formula	symmetry	case	method	remark	result
SrN₆	No. 70	S-on-N substitution (S_N) (3-fold site), on 1 of 36 sublattice sites	DFT-HSE06	doubtful: the cell isn't fully relaxed	ΔE_sub 1.03 eV
Fr₂VOF₅	No. 107	(1 0 0) slab, 9.5 Å slab	DFT-PBEsol	doubtful: the cell isn't fully relaxed	calculated electronic band gap 2.69 eV
Zr₃Co₂Ag	No. 123	-	DFT (LDA)	doubtful: the cells may be in different spin or electronic states, so their differences needn't come from the stated change	density of states within about 0.4 eV of the Fermi energy 1.089 states/eV per atom
In3AlAsSb3	P3m1	neutral In-on-Sb antisite (site 3 of 3), 32-atom cell, from the pure elements	TM	doubtful: it includes the strain energy of another functional's geometry	E_form 1.47 eV
Ca₂Mg₂Cu	No. 166	(112̄0) slab, 7.8 Å slab	DFT-HSE06	-	calculated electronic band gap 0.00 eV
ordered KRhSe₀.₅S₁.₅	No. 8	-	DFT-r2SCAN	-	ΔEf -0.93 eV per atom
CsRbSrSe₂O₈	No. 160	-	DFT-PBEsol	-	V/N 16.9 A^3/atom
LaNi₄Cu	No. 187	neutral La vacancy (V_La), 36 atoms per supercell	DFT-PBEsol	-	density of states within about 0.4 eV of the Fermi energy 1.102 states/eV per atom; spin polarization ratio near the Fermi energy -24.58 %; total spin magnetic moment of the cell 5.575 μB; largest local spin magnetic moment μ_spin 0.322 μB
BiSbTe₃	No. 160	2D sheet, 2 monolayers	r2SCAN+D3(BJ)	doubtful	conduction band minimum below the vacuum level 4.28 eV
TiTa₂VSi₈	No. 5	neutral Si vacancy (Vac_Si) (next to 4 Si, 2 Ta, 1 Ti and 1 V), supercell size: 36 atoms, reference: pure elements	r2SCAN+SOC	doubtful: it includes the strain energy of another functional's geometry	E_form 0.09 eV
titanium orthosilicate (TiSiO₄)	No. 113	-	DFT-PBEsol	-	V/N 9.1 A^3/atom
ordered CdS₀.₂Se₀.₈	No. 82	(1 0 0) slab, 9.5 Å slab	DFT-HSE06	-	ionization potential (IP) 6.14 eV